Computed values

1. V_O near the interface of SiO2 on Si0.75Ge0.25(001), Si0.75Ge0.25 lattice-matched in plane to Si, 2.0 Å into the amorphous SiO2 from interface 1, total charge +1, reaction: among the atoms of Si-H-Si, a step that breaks Si-H and forms Si-Si and O-H: HISS (remark: one path at one site in one model; a more direct path may be much lower; not checked against measurements) Ea,fwd 3.01 eV
2. germanium dangling bond back-bonded to three oxygen atoms near the interface of GeO2 with Ge(001), 3.7 Å into the amorphous GeO2 from interface 2, total charge 0, reaction: Ge• + H2O → Ge-OH + H: r2SCAN+rVV10 (remark: one path at one site in one model; the released atom ends up bonded, not free; the reactants have a lower arrangement; not checked against measurements) Ea,fwd 1.64 eV, reaction energy 0.08 eV
3. oxygen vacancy (V_O) close to the interface of arsenic-terminated In0.5Ga0.5As(001) with Al2O3, 1.8 Å into the amorphous Al2O3 from interface 1, the upper As-terminated (001) face of In0.5Ga0.5As against Al2O3, total charge +2, reaction: H in the O vacancy + H on a nearby anion → the vacancy + H2: HISS (remark: one path at one site in one model; the H2 is bound to the site; the reactants have a lower arrangement; not checked against measurements) Ea,fwd 0.55 eV, reaction energy 0.16 eV
4. Ge dangling bond backed by two Si and one Ge near the interface of SiO2 on relaxed Si0.5Ge0.5(001), 1.4 Å into the Si0.5Ge0.5 from interface 1, total charge 0, reaction: Ge-H + H2O → Ge-OH + H2: r2SCAN (remark: one path at one site in one model; not checked against measurements) Ea,fwd 1.53 eV, reverse reaction barrier 1.13 eV, reaction energy 0.40 eV
5. dangling bond on Si bonded to two C and one O, near the interface between SiO2 and the underlying 3C-SiC(001), 0.8 Å into the 3C-SiC from interface 1, total charge +1, reaction: Si-H + H on an anion → bare Si + H2: r2SCAN (remark: one path at one site in one model; a higher saddle may be missing; the same calculation in HSE06 missed its lab check) Ea,fwd 1.14 eV, reverse reaction barrier 1.08 eV
6. near-interface oxygen vacancy at Al2O3/4H-SiC(0001), 0.5 Å into the amorphous Al2O3 from interface 2, the C face, (000-1), of 4H-SiC against Al2O3, total charge +1, reaction: H in the O vacancy → the vacancy + H on a nearby anion: HISS (remark: one path at one site in one model; the reactants have a lower arrangement; not checked against measurements) Ea,fwd 2.67 eV
7. non-defective Si-O bond near the interface of a HfO2/SiO2 bilayer on Si(110), 1.0 Å into the amorphous SiO2 from interface 1, the upper (110) face of Si against SiO2, total charge 0, reaction: among the atoms of Si-O + H2, a step that breaks H-H and forms O-H and Si-H: r2SCAN+rVV10 (remark: one path at one site in one model; a more direct path may be much lower; may include a change elsewhere in the stack; the reactants have a lower arrangement; not checked against measurements) Ea,fwd 1.33 eV
8. Ga3≡N• dangling bond near the Al2O3/GaN(0001) interface, 1.0 Å into the GaN from interface 2, the N face, (000-1), of GaN against Al2O3, total charge 0, reaction: N-H + H′2 → N-H′ + HH′: HSE06 (remark: one path at one site in one model; not checked against measurements) Ea,fwd 3.20 eV, reverse reaction barrier 3.20 eV, reaction energy 0.00 eV
9. silicon dangling bond back-bonded to one silicon and two germanium atoms near the interface of HfO2/SiO2 on Si0.75Ge0.25(001) biaxially strained to match silicon, 0.6 Å into the Si0.75Ge0.25 from interface 4, the lower (001) face of Si0.75Ge0.25 against SiO2, total charge 0, reaction: Si-F → bare Si + F in a nearby bond: RPBE (remark: one path at one site in one model; more than one step, with one saddle converged; not checked against measurements) Ea,fwd 2.10 eV, reverse reaction barrier 0.53 eV
10. (Ga2Al)≡N• dangling bond near the SiO2/polar Al0.25Ga0.75N interfaces, 0.8 Å into the Al0.25Ga0.75N from interface 2, the N face, (000-1), of Al0.25Ga0.75N against SiO2, total charge 0, reaction: N-H → bare N + H on a nearby anion: RPBE (remark: one path at one site in one model; not checked against measurements) Ea,fwd 1.24 eV, reverse reaction barrier 0.18 eV, reaction energy 1.07 eV
11. near-interface oxygen vacancy in a-Al2O3/a-SiO2, 0.9 Å into the amorphous SiO2 from interface 1, total charge 0, reaction: Si-Si + a free H atom → Si• + H-Si, or a bridge of H: RPBE (remark: one path at one site in one model; the start is hardly a minimum; the reactants have a lower arrangement; not checked against measurements) Ea,fwd 0.06 eV, reaction energy -0.37 eV